First-principles data

1. CdSnO3 in Pnma: r2SCAN shifted to the HSE06 gap static refractive index n(0) 2.04, optical dielectric constant 4.17, optical constant n at 589 nm 2.10, long-wavelength Δn 0.009, optical anisotropy Δn (589 nm) 0.005, direct absorption edge (α = 1 μm⁻¹) 3.28 eV
2. Ba(NH3)2S2 in P-1: r2SCAN+rVV10 calculated band gap 2.17 eV
3. Cs2CuHgBr5 in Cmc21: r2SCAN+rVV10 avg. Bader vol. (Cs) 37.5 Å³, avg. Bader vol. (Cu) 16.2 Å³, avg. Bader vol. (Hg) 22.0 Å³, avg. Bader vol. (Br) 38.0 Å³
4. CaRhGe in P2_1/c: r2SCAN V_zz at the Ca nucleus -1.16 ×10²¹ V/m², EFG asymmetry parameter η at the Ca site 0.63, magnitude of C_Q(Ca) 1.14 MHz, highest Ca NQR frequency 0.234 MHz, V_zz at the Rh nucleus -4.69 ×10²¹ V/m², EFG asymmetry parameter η at the Rh site 0.67
5. AcZrRuO6 in P312: HSE06 calculated band gap 2.90 eV
6. Sr5GeSi2 in I4/mcm: r2SCAN Ge 4s PDOS per atom integrated over occupied states 1.7, normalized first moment of the occupied Ge 4s projected density of states about E_F -7.36 eV, Ge 4p PDOS per atom integrated over occupied states 4.3, normalized first moment of the occupied Ge 4p projected density of states about E_F -1.07 eV, Si 3p PDOS per atom integrated over occupied states 4.0, normalized first moment of the occupied Si 3p projected density of states about E_F -1.45 eV
7. garnet-type Na3Li3Sc2F12: r2SCAN shifted to the HSE06 gap direct absorption edge (α = 10 μm⁻¹) 9.63 eV, direct contribution to the absorption coefficient at 589 nm 0.00 per μm, ideal solar cell efficiency for a 0.5 μm thick absorber with direct absorption only 0.0 %
8. Ca2CoPoO6 in P2_1/c: r2SCAN+U shortest Po–O bond length 2.06 Å, shortest Co–O bond length 2.09 Å, shortest Ca–O bond length 2.33 Å